Computed values

Crystal & Space group & Theory & Result \\
\hline
Ca2GaGe & Amm2, No. 38 & r²SCAN & abs(CQ) for Ge 18.3 MHz; highest ν_NQR(Ge) 2.83 MHz \\
AlGe6Pr2 & C2/m, No. 12 & r²SCAN & ΔEf -0.49 eV per atom \\
PtSc2Sn & P4/mmm, No. 123 & r²SCAN & optical reflectivity R at 450 nm 46 %; optical reflectivity R at 550 nm 52 %; optical reflectivity R at 633 nm 56 %; optical reflectivity R at 650 nm 57 % \\
Ga4La2MgPt3 & P-4m2, No. 115 & r²SCAN & modulus of elasticity in shear 32.2 GPa; elastic modulus (E) 87.9 GPa; ν 0.36; calculated density 9.64 g/cm^3; bulk modulus (K) 108 GPa; universal elastic anisotropy (AU) 0.62 \\